1. neutral complex [Co(C4H4O4)(H2O)5] in water, octahedral, quartet, ligand bound by 1 carboxyl O; ligand, in any protonation state: succinate: ωB97M-V/SMD//B3LYP-D4 with no outer waters HOMO energy -9.806 eV, LUMO energy (may be a diffuse state) 0.603 eV, continuum solvation energy -216.5 kJ/mol, dipole moment 14.86 D
2. gas-phase dissociative electron attachment e⁻ + ZnEt(OiPr) → ZnEt + OiPr⁻: ωB97M-V//ωB97X-D3(BJ) (remark: not checked against measurements) thermochemical threshold energy at 0 K 2.02 eV
3. clean Mo(110), ordered monolayer of the sulfonic acid C12H26O3S (R-SO3H → RSO3* + ½ H2, R = dodecyl), 4.09 molecules per square nanometre, with 2 in the computational cell: rev-vdW-DF2 (remark: this kind of calculation missed its lab check) monolayer thickness (from the uncoated surface's top atom to the molecules', not counting H) 14.3 Å
4. Zn/Ge co-substituted wurtzite GaN with cation-site fractions of 8.33% Zn and 8.33% Ge, fully relaxed, single Ga40Zn4Ge4N48 SQS: HSE06 (remark: not checked against measurements) longitudinal sound speed along c at open circuit 8.00 km/s
5. decomposition of *CCC to *C2 and *C over PtSi(011) with Si termination (axis convention b < a < c): rev-vdW-DF2 (remark: this method missed its lab check; the surface itself rearranges; the barrier may be too low, as DFT didn't follow the whole path) activation barrier from the adsorbed reactant 2.66 eV
6. gaseous SeH(NiPr2): PBE0-D3(BJ) Se-H distance (centre to ligand) 1.485 Å, Se-N distance (centre to ligand) 1.828 Å, intrinsic atomic orbital charge on the central Se 0.15 e, Bader charge on the central Se 0.47 e
7. NH3 adsorbed at the bare WC(0001) surface terminated by W atoms, molecular adsorption, coverage 1.14 nm⁻²: r²SCAN+rVV10 (remark: this method missed its lab check) adsorption energy (negative if bound) -1.33 eV
8. breaking of the In–As bond in the InAs model compound In(OH)2(H2O)-AsH2 by ethanoic acid under aqueous conditions, 3 additional explicit water molecules, 1 M etchant, pathway in which the metal first binds the incoming group: r²SCAN-D4/SMD//B3LYP-D4 (remark: this method missed its lab check; the vibrations don't confirm a saddle; includes the metal's uptake of water; the metal may hold too few waters) Gibbs energy of the fourth transition state relative to the separated reactants (In-As breaks, 25 °C) 12.6 kJ/mol
9. a 4-layer stack of H-MoTe2 in AbA CaC AbA BcB stacking, sites lettered from the bottom, anions in capitals: optB86b-vdW (remark: not checked against measurements) mean electrostatic potential at layer 2's atoms minus layer 1's (from the bottom) 60.5 mV, mean electrostatic potential at layer 3's atoms minus layer 2's (from the bottom) -53.9 mV, mean electrostatic potential at layer 4's atoms minus layer 3's (from the bottom) -63.6 mV
10. reactant adduct in the vapor-phase ligand-exchange step Al(CH3)2Cl + AlI3 → Al(CH3)2I + AlClI2, 2S+1 = 1: ωB97M-V//ωB97X-D3(BJ) (remark: not checked against measurements) enthalpy at 298 K relative to the separated reactants -85.7 kJ/mol
11. β-Si3N4(0001) with 6.0 NH2 and 6.0 NH per nm², reaction N-ZrCl3* + NH3 → N-ZrCl2(NH2)* + HCl (co-reactant's ligand exchange; following N-H* + ZrCl4 → N-ZrCl3* + HCl; the grafted Zr is bonded to one N and three NH2 of the surface), 1.50 nm² cell: transition-state theory on HSE06-D3(BJ)//r²SCAN+rVV10 (remark: r2SCAN+rVV10 missed its lab check on barriers; the products lie above the transition state; the saddle may be that of another motion) log10 of the rate of crossing the barrier in s⁻¹ (from the gas at 1 Torr, per free site, 100 °C) -8.2, log10 of the rate of crossing the barrier in s⁻¹ (from the gas at 1 Torr, per free site, 200 °C) -5.7, log10 of the rate of crossing the barrier in s⁻¹ (from the gas at 1 Torr, per free site, 300 °C) -4.0, log10 of the rate of crossing the barrier in s⁻¹ (from the gas at 1 Torr, per free site, 400 °C) -2.8, log10 of the rate constant of crossing the barrier in s⁻¹ (from the adsorbed state, 100 °C) -4.7, log10 of the rate constant of crossing the barrier in s⁻¹ (from the adsorbed state, 200 °C) -1.0
12. gas-phase dissociative electron attachment e⁻ + CNMe → CN + CH3⁻, parent molecule: methyl isocyanide: PBE0-D3(BJ)//ωB97X-D3(BJ) (remark: not checked against measurements) thermochemical threshold energy at 0 K 4.44 eV
13. amorphous InGaZnO4, O atom (bonded to 2 In and 1 Zn; to 2 In and 2 Zn without the defect; 2.53 Å from the defect) at interstitial H (charge -1; as H on metal; nearest metals Ga at 1.6 Å, Zn at 1.7 Å, In at 2.9 Å, Zn at 3.0 Å and Zn at 3.5 Å): r²SCAN (remark: not checked against measurements; a learned potential made the glass; usually not the lowest form at this charge; includes a lasting rearrangement of the glass; without the cell's charged background, about 0.2 eV higher per unit of positive charge; with the core hole its sign may differ) initial-state O 1s binding-energy shift (relative to its element's mean in the defect-free film) -0.43 eV, initial-state O 1s binding-energy shift (relative to the same atom without the defect) -0.09 eV
14. silicon (Si), C–Pt defect pair (C_Si–Pt_Si), charge -1, spin 1/2, about Cs symmetry, nucleus: Si with 3 Si at 2.37 Å and 1 Pt at 2.40 Å, 2.4 Å from the atom with the most spin: DD-PBE0 on HSE06 geometries (remark: rough, as it's sensitive to the k-mesh; the isotropic part lacks core polarization) isotropic ²⁹Si hyperfine coupling a -159 MHz, axial ²⁹Si hyperfine coupling b (A∥ = a + 2b) -17.6 MHz
15. short-circuited Pd(111)/Hf0.5Zr0.5O2(111)/Pd(111) capacitor with the film in the ferroelectric Pca2_1 phase, 6 cation planes in the ordered alloy film, lattice mismatch taken up by straining the fcc palladium, sharp-interface monodomain model, polarization relative to the cubic fluorite parent: RPBE on r²SCAN+rVV10 geometries (remark: the same calculation in r2SCAN+rVV10 missed its lab check; includes any change in the interface's bonding) change in the electron barrier on polarization switching (pointing away from the electrode minus toward it) 0.16 eV
16. t-phase ZrO2 (P42/nmc) with 18.8% La (cation-site basis) and 4.69% compensating O vacancies (O-site basis), fully relaxed, single Zr26La6O61 SQS: r²SCAN+rVV10 (remark: not checked against measurements; the tetragonal cell is distorted, and is tetragonal only on average; nearer to cubic than to tetragonal) mean optical permittivity 4.92